compound; system; method; remark; IR band intensity per simulation cell (electric field along the surface normal) [km/mol]
hydroxylated (101) face of α-cristobalite SiO2 with 4.9 OH nm⁻² present as single silanols; "band of the antisymmetric Hf-Cl stretch of Cl bonded to Hf (mixed with the torsion of OH bonded to Si; one mode per cell) at the reacting site before the step O-HfCl3* + H → O-HfCl2* + HCl (earlier: HfCl4 binds at O-H and loses Cl as HCl), 1.6 nm² supercell"; rev-vdW-DF2; "not checked against measurements; less sure, as it couples to atoms that were held"; 2.9